MgScGa (P6_3/mmc); SCAN+rVV10 (remark: doubtful: it includes the strain energy of another functional's geometry); formation enthalpy: -0.51 eV atom⁻¹
ordered Pt5Se0.5S3.5 (P1); r²SCAN; formation enthalpy: -0.42 eV atom⁻¹
SrYAuSe3 (P2_1/m); optB88-vdW (remark: doubtful: it includes the strain energy of another functional's geometry); formation enthalpy: -1.56 eV atom⁻¹
Pd8CdGa3 (P1); r²SCAN; formation enthalpy: -0.54 eV atom⁻¹
TaNb2VS10 (Pm); rVV10; formation enthalpy: -0.78 eV atom⁻¹
Pd8In (I4/mmm); SevenNet-0 (machine-learned potential); formation enthalpy: -0.18 eV atom⁻¹
ordered Hf0.6Ti0.4S0.8Se1.2 (Cm); HSE06+D3(BJ) (remark: doubtful: it includes the strain energy of another functional's geometry); formation enthalpy: -1.54 eV atom⁻¹
Sc9ZrIn2 (P4/mmm); AM05 (remark: doubtful: it includes the strain energy of another functional's geometry); formation enthalpy: -0.20 eV atom⁻¹
Ca2Mg2CuSe5 (Imm2); r²SCAN; formation enthalpy: -1.41 eV atom⁻¹
Mg3Ag2Ga9 (Immm); GGA-PBEsol; formation enthalpy: -0.11 eV atom⁻¹
HfSb3 (Cmcm); GGA-PBEsol; formation enthalpy: -0.34 eV atom⁻¹
SrCdAsI (R-3m), freestanding sheet, 1-layer; r²SCAN (remark: doubtful: it includes the strain energy of another functional's geometry); formation enthalpy: -1.26 eV atom⁻¹